rammelsbergite (NiAs2) (Pnnm), axes c < a < b by r2SCAN => lattice constant a 4.742 Å, lattice constant b 5.772 Å, lattice constant c 3.565 Å; vs observed: a = 4.79 Å (oP6, on the paper's own axes)
polar orthorhombic (Pca21) Hf0.5Zr0.5O2 with Gd on 6.25% of the cation sites and compensating vacancies on 1.56% of the O sites, stress-free, one quasi-random Hf15Zr15Gd2O63 cell by PBEsol (remark: not checked against measurements) => lattice constant a 5.259 Å, lattice constant b 5.053 Å, lattice constant c 5.088 Å
Zr$_6$CuBi$_2$ (P$\bar{6}$2m, no. 189) by r2SCAN => lattice constant a 7.821 Å, lattice constant c 3.814 Å
zinc blende GaN with Zn on 4.17% of the cation sites and Ta on 2.08% of the cation sites, stress-free, one quasi-random Ga45Zn2TaN48 cell by PBEsol (remark: not checked against measurements) => lattice constant a 4.510 Å
wurtzite GaN co-doped with Be (16.7% of cation sites) and Sn (16.7% of cation sites), no applied stress, one SQS realization with cell contents Ga$_{32}$Be$_8$Sn$_8$N$_{48}$ by r2SCAN+rVV10 (remark: not checked against measurements) => lattice constant a 3.175 Å, lattice constant c 5.156 Å
wurtzite GaN with Sc on 33.3% of the cation sites, stress-free, one quasi-random Ga32Sc16N48 cell by PBEsol => lattice constant a 3.299 Å, lattice constant c 5.192 Å
Al,Y-codoped polar orthorhombic (Pca2_1) ZrO$_2$ with Al on 6.25% and Y on 6.25% of the cation sites and compensating vacancies on 3.12% of the O sites, no applied stress, one SQS realization with cell contents Zr$_{28}$Al$_2$Y$_2$O$_{62}$ by PBEsol (remark: not checked against measurements; a more distorted form of the stress-free polar phase is lower) => lattice constant a 5.263 Å, lattice constant b 5.062 Å, lattice constant c 5.077 Å
Ca/Zr co-doped zinc-blende GaN (4.17% Ca and 4.17% Zr, as fractions of cation sites), no applied stress, one SQS realization with cell contents Ga$_{44}$Ca$_2$Zr$_2$N$_{48}$ by r2SCAN (remark: not checked against measurements) => lattice constant a 4.550 Å
Sr$_3$Ti$_2$O$_7$ (Ruddlesden-Popper), stress-free I4/mmm structure, axes of the undistorted Ruddlesden-Popper cell, a ≤ b by LDA (remark: this method missed its lab check) => lattice constant a 3.850 Å, lattice constant b 3.850 Å, lattice constant c 20.031 Å, volume per formula unit 148.43 Å³
wurtzite AlN with C on 2.08% of the anion sites and O on 2.08% of the anion sites, stress-free, Al48CN46O cell by r2SCAN+rVV10 (remark: not checked against measurements) => lattice constant a 3.109 Å, lattice constant c 4.976 Å
HfO$_2$:Y (Pca2₁, 6.25% cation-site substitution, 1.56% of O sites vacant for charge balance), (111)-oriented film at -1% biaxial strain, single Hf$_{30}$Y$_2$O$_{63}$ special quasirandom structure by LDA (remark: not checked against measurements) => lattice constant a 5.167 Å, lattice constant b 4.975 Å, lattice constant c 5.019 Å
Gd,Ti-codoped polar orthorhombic (Pca2_1) ZrO$_2$ with Gd on 12.5% and Ti on 6.25% of the cation sites and compensating vacancies on 3.12% of the O sites, no applied stress, one SQS realization with cell contents Zr$_{26}$Gd$_4$Ti$_2$O$_{62}$ by r2SCAN (remark: not checked against measurements; the polar phase is strongly distorted) => lattice constant a 5.256 Å, lattice constant b 5.128 Å, lattice constant c 5.134 Å